Computed values

At the TASK level, oxygen vacancy near the a-Al2O3/a-SiO2 interface (5.2 Å into the amorphous Al2O3 from interface 1, at a site bonded to 4 Al) (remark: one site in one model; a metastable level in HSE06; not converged with the cell's size; the same calculation in HSE06 missed its lab check) shows an Et − Ev (-1/-2), a-Al2O3 of 4.41 eV.